2-atom Co cluster on TiN(111) terminated by a complete F layer at the positions of the next N layer, lowest form found, unreacted with the surface by r²SCAN+rVV10 (remark: this method missed its lab check; rests on an intact structure that is metastable against reacting with the surface; an idealized termination; the reference is hcp Co, though this method puts fcc lower) → energy per atom above the bulk-metal reference 3.51 eV
bare W(110) slab, O atom (bonded to 3 W of the surface) of the adsorbed product of the step MoO2Cl2 → MoOCl2* + O*, coverage 0.88 per nm² by r²SCAN+rVV10 (remark: the product may have lower forms) → length of the shortest bond from oxygen to surface tungsten 2.01 angstrom, longest O–W bond length to the surface 2.10 angstrom, z coordinate relative to the highest non-hydrogen atom of the slab without adsorbate 1.2 angstrom
tetragonal Be12Pd [I4/mmm, tetragonal], r2SCAN structure by LAK → ρ₀λ product along a (constant mean free path approximation) 24.9 ×10⁻¹⁶ Ω m², c-axis ρ₀λ figure of merit in the constant-mean-free-path approximation 16.2 ×10⁻¹⁶ Ω m², ρλ product (constant mean free path, from the direction-averaged conductivity) 21.1 ×10⁻¹⁶ Ω m²
gas-phase DEA reaction TaFCl2 + e⁻ → TaCl2⁻ + F by PBE0-D3(BJ)//ωB97X-D3(BJ) (remark: not checked against measurements; a ground state's spin is unsure) → thermodynamic threshold (T = 0 K) 4.90 eV